Simulation summary

Calculations on the Σ29 (423)[11-2] symmetric tilt grain boundary in fcc Cu with DFT-r2SCAN yield a shortest Cu-Cu distance of 2.33 Å.